With PBEsol, we obtain for HgCd2S3 (Imm2) (biaxially strained by -2.25% in the (001) plane, cell otherwise fixed) a lowest ω_opt(Γ) (< 0 if imaginary) of 26.11 cm⁻¹.
Calculations on HgZnSe2 (P63mc) with r2SCAN+SOC yield an E_form of -0.5 eV/atom.
With PBEsol+D3(BJ), we obtain for ZnInAlO4 (Imma) (-1.5% uniaxial strain along [010]) (remark: doubtful) a mh* (harmonic average over directions) of 1.847 mₑ.
Calculations on a sheet of MoS2 (+3% uniaxial strain along a shortest lattice vector, other dimensions held) with PBE yield a lowest ω_opt(Γ) (< 0 if imaginary) of 269.4 cm⁻¹.